Computed values

According to r²SCAN, CaPtAuAl2 (space group I4mm) has an energy of formation of -0.9 eV per atom.

At the r²SCAN level, tetragonal YSc5Ag4 (space group P4/mmm, No. 123) shows an energy of formation of -0.2 eV per atom.

At the r²SCAN+rVV10 level, triclinic AsBr5Cl6 (space group P-1, No. 2) shows an energy of formation of -0.3 eV per atom.

According to r²SCAN+U, monoclinic V5O12 (space group C2, No. 5) has an energy of formation of -2.2 eV per atom.

At the r²SCAN level, monoclinic La6CoNi2 (space group P21/c, No. 14) shows an energy of formation of -0.1 eV per atom.

At the r²SCAN+rVV10 level, K2SrThS4 (space group P2/m) shows an energy of formation of -2.1 eV per atom.

At the r²SCAN level, tetragonal SrY2S4 (space group I-42d, No. 122) shows an energy of formation of -2.4 eV per atom.

At the r²SCAN level, monoclinic Ce5PuN6 (space group C2/m, No. 12) shows an energy of formation of -1.7 eV per atom.